First-principles data

r²SCAN gives a Zn atom (bonded to 4 O; 3.92 Å from the defect) at an O vacancy (charge +2; the missing O was bonded to 1 In and 3 Zn; nearest metals Zn at 2.0 Å, Zn at 2.1 Å, In at 2.3 Å, Zn at 2.6 Å and In at 3.2 Å) in amorphous form of InGaZnO$_{4}$ (remark: not checked against measurements; a learned potential made the glass; without the cell's charged background, about 0.2 eV higher per unit of positive charge; with the core hole its sign may differ) an initial-state Zn 1s core-level binding energy shift relative to the Zn average in the defect-free film of 0.47 eV and a Zn 1s binding energy shift without final-state effects, relative to the same atom in the absence of the defect of 0.43 eV.
r²SCAN gives a Zn atom (neighbours O at 1.88, 1.99, 2.03 and 2.08 Å; nearest metal Zn at 2.94 Å; 3.68 Å from the defect) at an O vacancy (charge +2; the missing O was bonded to 4 In; nearest metals In at 2.2 Å, In at 2.5 Å, In at 2.6 Å, In at 2.6 Å and Zn at 2.9 Å) in amorphous In-Zn-O with In:Zn = 1:3 (remark: not checked against measurements; a learned potential made the glass; without the cell's charged background, about 0.2 eV higher per unit of positive charge; with the core hole its sign may differ) an initial-state Zn 1s core-level binding energy shift relative to the Zn average in the defect-free film of 0.17 eV and a Zn 1s binding energy shift without final-state effects, relative to the same atom in the absence of the defect of 0.48 eV.